Simulation summary

1. Tb$_{2}$Tl [Pmmn]: r²SCAN elastic tensor component C$_{11}$ 96.1 GPa, elastic tensor component C$_{12}$ 25.7 GPa, elastic tensor component C$_{13}$ 60.7 GPa, elastic tensor component C$_{22}$ 103 GPa, elastic tensor component C$_{23}$ 27.7 GPa, elastic tensor component C$_{33}$ 100 GPa